DFT results

DFT-r2SCAN gives the O_N substitutional at an N dangling-bond site with two Si and one Ga neighbour, near a Si3N4/polar-face Al0.25Ga0.75N interface (1.1 Å into amorphous Si3N4 from interface 1 (metal-polar Al0.25Ga0.75N(0001)/Si3N4)) (remark: one site in one model; not checked against measurements) a passivation ΔE referenced to molecular O2 and N2, midgap Fermi level of Al0.25Ga0.75N, negative if exothermic of -3.78 eV.
r²SCAN+rVV10 gives the reaction O-H* + W(NtBu)2(NMe2)2 → O-W(NtBu)(NHtBu)(NMe2)2* (addition across a double bond) on α-cristobalite SiO2(101) with a single-silanol surface concentration of 4.9 × 10¹⁴ cm⁻² (periodic cell with a 1.63 nm² cross section) a zero-point energy correction to the activation barrier from the adsorbed state of 0.00 eV, a zero-point energy correction to the transition-state energy relative to the separated reactants of 0.00 eV, a ZPE contribution to the adsorption energy of the intact reactant of 0.00 eV and a zero-point correction to the reaction energy from the separated reactants to the product of 0.04 eV.
r²SCAN molecular dynamics gives a recoil event initiated on the aluminum sublattice of Al1 Sb1 in F-43m, #216 (struck atom bonded to 4 Sb, 24.8 eV transferred, single event, 144 atoms per cell, 0 K, initial momentum ~3° off [110] and 38° off the direction to a bonded atom, Al lying 4.4 Å downrange at a lateral offset of 0.2 Å) a number of Al lattice sites left unoccupied of 1, a number of Sb lattice sites left unoccupied of 0.00, a final count of defect atoms (interstitials + shifted atoms + antisites) of 1, a number of replacement atoms (excluding antisites) of 1 and a final distance of the primary recoil atom from its original lattice site of 9.2 Å.
DD-PBE0 on HSE06 geometries gives Mg on the Al site complexed with Ti on the Al site in wurtzite AlN in P6_3mc, #186 (charge +1, spin 1/2, about Cs symmetry, nucleus: Al with 4 N at 1.89 Å, 2.87 Å from the atom with the most spin) an aluminum-27 nuclear quadrupole coupling eQV_zz/h of 1.09 MHz and a Voronoi spin population of the atom of -0.004 electrons.
PBEsol ΔSCF on r²SCAN+rVV10 geometries predicts that a Ti atom (bonded to 4 Cl, and to 2 N of the surface) of intact adsorbed TiCl4 on bare GaN(10-10) (coverage 1.01 per nm²) (remark: not checked against measurements; partly dissociated, with a bond stretched by over 18%; less sure, as electrons probably drifted into a level that the hole pulls down; less sure for a transition metal in a compound) has an E_B(Ti 2p3/2) − E_B(Ti 2p3/2 of Ti bonded to 4 Cl in gas-phase TiCl4) of -2.84 eV.
DFT-r2SCAN predicts that a Ga atom (with a share of the trapped electrons; neighbours O at 1.88, 1.88 and 1.94 Å; nearest metal In at 2.67 Å; 1.5 Å from the defect) at an O vacancy (charge 0; the missing O was bonded to 1 In and 2 Ga; nearest metals Ga at 1.5 Å, In at 1.6 Å, Ga at 2.6 Å, Ga at 3.3 Å and In at 3.4 Å) in amorphous In-Ga oxide (In:Ga = 1:1) (remark: such values missed their lab check; a learned potential made the glass; the sign means little, as η is near 1) has a ⁷¹Ga quadrupole coupling C_Q (eQV_zz/h) of -12.6 MHz and an EFG asymmetry parameter η of 0.99.
DFT-r2SCAN predicts that a Si-on-Hf antisite complexed with Y on the Hf site in zircon-type HfSiO4 (charge -1, Cs symmetry, local vibrational mode: the only one, mostly of atoms other than the defect's Si, in a phonon gap) (remark: its lab check passed, but had no case like this) has a harmonic vibrational frequency of 736 cm^-1, a harmonic vibrational frequency (96-site supercell, single k-point) of 758 cm^-1, a harmonic LVM frequency ω with ³⁰Si instead of ²⁸Si as the defect Si atom of 735 cm^-1 and a harmonic wavenumber after ¹⁶O → ¹⁸O isotopic substitution of one oxygen atom 1.73 Å from the defect's silicon of 713 cm^-1.
optB88-vdW on rev-vdW-DF2 geometries gives an ordered monolayer of the phosphonic acid C6H6F9O3P (R-PO(OH)2 → RPO3H* + ½ H2, R = 1H,1H,2H,2H-perfluorohexyl) on clean Ru(0001) single-crystal surface (remark: this kind of calculation missed its lab check) a grafting density giving the lowest per-molecule energy (of 2.27, 2.65 and 3.17) of 3.17 molecules/nm².